Simulation summary

[r²SCAN] ScHf2Co3 (P4/mmm): magnitude of the spin contribution to the scandium magnetic moment in the presence of SOC = 0.27 μ_B, magnitude of the spin contribution to the hafnium magnetic moment in the presence of SOC = 0.22 μ_B, magnitude of the spin contribution to the cobalt magnetic moment in the presence of SOC = 1.30 μ_B, total spin moment (SOC included) = 2.12 μB per formula unit
[r²SCAN] Cs2CmNb2O7 (Cmcm): Cm spin moment magnitude (with SOC) = 6.26 μ_B
[r2SCAN+U] LiTl2CeBr6 (P21/c): magnitude of the spin contribution to the cerium magnetic moment in the presence of SOC = 1.00 μ_B, total spin moment (SOC included) = 0.99 μB per formula unit
[r2SCAN+rVV10] PuSe2I2 (P-1): magnitude of the spin contribution to the plutonium magnetic moment in the presence of SOC = 4.13 μ_B
[r2SCAN+U] NaFeCmWO6 (P21): magnitude of the spin contribution to the iron magnetic moment in the presence of SOC = 3.43 μ_B, Cm spin moment magnitude (with SOC) = 6.20 μ_B
[r2SCAN+U+rVV10] K2WBr2Cl4 (I4/m): magnitude of the spin contribution to the tungsten magnetic moment in the presence of SOC = 1.23 μ_B
[r²SCAN] Ac2CdTcO6 (C2/m): magnitude of the spin contribution to the technetium magnetic moment in the presence of SOC = 1.70 μ_B
[r2SCAN+rVV10] C8H16Cl2O4Pu (P-1): magnitude of the spin contribution to the plutonium magnetic moment in the presence of SOC = 1.49 μ_B, total spin moment (SOC included) = 1.86 μB per formula unit